Computed values

Crystal, Symmetry, System, Method, Remark, Result
Mg3Au2Sn, P4/mmm, "(100) surface, ending in 3 Mg over Au2Sn and, on the other side, ending in Au2Sn over 3 Mg", DFT-r2SCAN, -, mean surface energy γ 0.99 J m⁻²; azimuthally averaged mean surface stress (tensile > 0) 0.4 N/m
monoclinic Mg₅CdS₆, C2/m, electron self-trapping, DFT-r2SCAN, no self-trapped carrier was found, EST 0.00 eV
GeO2, -, "S migration by the interstitial mechanism, α-quartz, charge 0", DFT-r2SCAN, this method missed its lab check, ΔEm ([0 0 1] direction) 1.01 eV
Ba2TeSe5, Cm, "(001) surface, ending in Te over BaSe2, from the bulk band edges", r2SCAN+rVV10, -, ionisation energy 4.35 eV
SbOF3, P-1, "(001) surface, ending in F over F and SbF", r2SCAN+rVV10, -, surface energy σ 0.28 J m⁻²
kyawthuite (BiSbO4), C2/c, "(301) surface, ending in BiSbO4 over BiSbO4, from the bulk band edges", DFT-HSE06, -, ionisation energy 8.67 eV
monoclinic C₁₀H₁₀N₂S₆Zn, C2/c, "V_Zn, assuming phase equilibrium with the bulk decomposition products", r2SCAN+rVV10 with HSE06 band edges, further charges may be stable, midgap formation energy 0.86 eV
monoclinic Mg₂Si₂As₃P, C2, "(1 1 0) facet, terminated by half a plane of As over Mg, from the bulk band edges", DFT-r2SCAN, -, ionisation energy 4.98 eV